DFT results

- CaMg6Cu6 (space group P6/mmm), neutral Ca-on-Mg antisite (12-fold site), 39-atom simulation cell, with respect to the elemental phases: PBEsol ΔE_f 1.19 eV
- VW2CN2 (space group P-6m2), neutral missing vanadium atom, 24-atom simulation cell, with respect to the elemental phases: PET-OMat-S (machine-learned potential) ΔE_f 2.31 eV
- Sn2HfF8, neutral F vacancy (site 3 of 3) in a sheet, 33-atom cell, from the pure elements: vdW-DF-C09 (remark: doubtful: it includes the strain energy of another functional's geometry) ΔE_f 4.99 eV
- LiCuIn2Se4 (space group I-42m), neutral missing In atom, 32-atom simulation cell, with respect to the elemental phases: HSE06 (remark: doubtful: it includes the strain energy of another functional's geometry) ΔE_f 4.76 eV
- SrCaMnO4 (space group I4mm), neutral missing Sr atom, 28-atom simulation cell, with respect to the elemental phases: HSE06 (remark: doubtful: it includes the strain energy of another functional's geometry) ΔE_f 9.96 eV
- Pd4Au2Ag (space group P1), neutral Ag vacancy (next to 2 Ag, 2 Au and 8 Pd), 28-atom cell, from the pure elements: PBEsol ΔE_f 1.58 eV
- TiTe (space group P4/nmm), neutral N interstitial, 32-atom cell, Te-rich: rVV10 ΔE_f -1.29 eV
- Al2TaNbO8 (space group C2), neutral Ta-on-Al antisite (site 2 of 2), 24-atom cell, from the pure elements: TPSS (remark: doubtful: it includes the strain energy of another functional's geometry) ΔE_f 3.47 eV